First-principles data

According to DFT-r2SCAN, a Ga atom (bonded to 4 O; 3.35 Å from the defect) at interstitial H (charge -1; as H on metal; nearest metals Zn at 1.6 Å, Zn at 1.8 Å, Ga at 2.6 Å, Zn at 2.7 Å and In at 3.2 Å) in amorphous form of InGaZnO4 (remark: such values missed their lab check; a learned potential made the glass; usually not the lowest form at this charge) has a ⁷¹Ga quadrupole coupling C_Q (eQV_zz/h) of -6.5 MHz and an EFG asymmetry parameter η of 0.67.
According to LAK ΔSCF on r2SCAN geometries, an O atom (neighbours Zn at 1.90 Å (which has 3 O), Zn at 1.90 Å (4 O), In at 2.06 Å (6 O); 3.2 Å from the defect) at an O vacancy holding one H (charge -1; as H on metal; the missing O was bonded to 1 In, 1 Ga and 1 Zn; nearest metals In at 1.7 Å, In at 2.0 Å, In at 2.3 Å, Zn at 2.3 Å and Zn at 3.7 Å) in amorphous In-Ga-Zn oxide (In:Ga:Zn = 5:1:6) (remark: not checked against measurements; a learned potential made the glass; the structure isn't a minimum in HSE06; metals trap two of the electrons, and in HSE06 such forms are almost never as stable as charge +1; without the cell's charged background, about 0.2 eV higher per unit of positive charge) has an O 1s XPS binding energy shift vs. the mean over O atoms in the defect-free film of -0.37 eV.